amorphous In-Ga mixed oxide with a molar In-to-Ga ratio of 2:1, Ga atom (bonded to 4 O; 3.05 Å from the defect) at interstitial H (charge -1; as H on metal; nearest metals In at 1.9 Å, In at 2.3 Å, Ga at 3.0 Å, Ga at 3.1 Å and In at 3.2 Å)
functional: LAK on r2SCAN geometries
remark: such values missed their lab check; a learned potential made the glass; usually not the lowest form at this charge
C_Q(⁷¹Ga): -14.0 MHz

amorphous Ga-Zn mixed oxide with a molar Ga-to-Zn ratio of 2:1, Ga atom (bonded to 4 O; 2.65 Å from the defect) at interstitial H (charge -1; as H on metal; nearest metals Ga at 1.5 Å, Zn at 2.2 Å, Ga at 2.7 Å, Ga at 3.2 Å and Zn at 3.7 Å)
functional: LAK on r2SCAN geometries
remark: such values missed their lab check; a learned potential made the glass; usually not the lowest form at this charge
C_Q(⁷¹Ga): 14.7 MHz